First-principles data

## Ti2Zn3Ga (space group Pmm2)
optB88-vdW results
mean density of states in a window of roughly ±0.2 eV centred on E_F: 0.649 states/eV per atom

## Co3Si (space group Fm-3m)
optB88-vdW results
volume: 11 Å3/atom

## Pt2RhAuZn2 (space group I4/mmm)
DFT-r2SCAN results
calculated band gap E_g: 0.0 eV

## Ba2LaBiO6 (space group Fm-3m)
DFT-r2SCAN results
E_form: -2.6 eV atom⁻¹

## HfPtSi (space group F-43m)
DFT-PBEsol results
remark: without LO-TO splitting
top zone-centre optical mode: 264 cm⁻¹

## In5N4P (space group R3m)
DFT-r2SCAN results
lowest zone-centre optic mode frequency (negative when imaginary): 39.17 cm⁻¹

## Al4NP3 (space group Amm2), +0.75% biaxial strain in the (001) plane
DFT-PBEsol results
strain energy per atom: 0.672 meV/atom
average in-plane stress (σ_xx + σ_yy)/2 (tensile > 0): 0.869 GPa

## MnPtCoNi5 (space group P4/mmm)
SevenNet-0 (machine-learned potential) results
volume: 12 Å3/atom

## Ca6PtAg (space group Amm2), +1.5% uniaxial deformation along [010]
r2SCAN+SOC results
mean density of states in a window of roughly ±0.2 eV centred on E_F: 0.690 states/eV per atom
strain energy per atom: 0.537 meV/atom
uniaxial normal stress (compression negative): 0.403 GPa

## Li2Hg2PSb (space group R3m), -1.5% uniaxial strain along [1-100], other dimensions held
DFT-HSE06 results
mean density of states in a window of roughly ±0.2 eV centred on E_F: 0.031 states/eV per atom
strain energy per atom: 1.290 meV/atom
uniaxial normal stress (compression negative): -1.278 GPa

## Fr2MoOBr5 (space group I4mm), constrained to the Fr2MoOCl5 lattice
DFT-PBEsol results
magnetic moment per atom: 0.1 Bohr magnetons per atom

## Ca2LaCu (space group P4mm)
r2SCAN+SOC results
mean density of states in a window of roughly ±0.2 eV centred on E_F: 1.188 states/eV per atom
average Fermi velocity: 2.374 10⁵ m/s

## Fe2Pt2Al (space group C2/m)
optB86b-vdW results
mean density of states in a window of roughly ±0.4 eV centred on E_F: 0.784 states/eV per atom
spin polarization near the Fermi level: -43.56 %
maximum site-projected spin moment: 2.572 Bohr magnetons

## LiSr2O6I (space group R-3)
DFT-r2SCAN results
m_e*: 0.70 m_0

## ZrAu (space group P4/mmm), on the lattice of TiAu
DFT-r2SCAN results
ρ_0λ within the basal plane: 5.421 10⁻¹⁶ Ω m²
out-of-plane (c-axis) ρλ product: 7.416 10⁻¹⁶ Ω m²

## ordered In0.75Ga0.25As (space group Pmm2)
WC results
volume: 27 Å3/atom

## BiNbO4 (space group I41/a)
DFT-PBEsol results
m_e*: 0.97 m_0

## ordered Cd0.5Hg0.25Zn0.25Se (space group P3m1)
Stillinger-Weber (force field) results
Voigt–Reuss–Hill shear modulus: 26.70 GPa
isotropic Young's modulus in the Voigt–Reuss–Hill (VRH) scheme: 69.18 GPa
second-order elastic constant C11: 99.53 GPa
second-order elastic constant C12: 40.57 GPa
second-order elastic constant C13: 34.36 GPa
second-order elastic constant C33: 91.36 GPa

## Rh4NiRuAl6 (space group I4/mmm)
HSE03 results
calculated band gap E_g: 0.0 eV

## HfZr2PbO8 (space group I-42m)
SevenNet-l3i5 (machine-learned potential) results
volume: 12 Å3/atom

## HfZrNi2 (space group Amm2)
WC results
remark: doubtful: it includes the strain energy of another functional's geometry
E_form: -0.5 eV atom⁻¹

## ordered Hf0.5Zr0.5Br4 (space group P2)
B3LYP+SOC results
calculated band gap E_g: 4.3 eV

## HfW2SiC4 (space group P3m1)
DFT-r2SCAN results
remark: doubtful; without LO-TO splitting
top zone-centre optical mode: 780 cm⁻¹

## In2Ga2TiN5 (space group R3m)
rev-vdW-DF2 results
mean density of states in a window of roughly ±0.2 eV centred on E_F: 0.254 states/eV per atom
spin polarization near the Fermi level: -2.43 %
maximum site-projected spin moment: 0.439 Bohr magnetons